{"formula": "Be5ZnO6", "sg": "Cm", "xc": "HSE06@PBE", "calculated energy band gap [eV]": 6.00}
{"formula": "Mg2GeO4", "sg": "Fd-3m", "observed": "Mg2GeO4 (spinel, Fd-3m): optical gap 5.1 eV (film, spectroscopic ellipsometry)", "xc": "PW91", "calculated energy band gap [eV]": 3.10}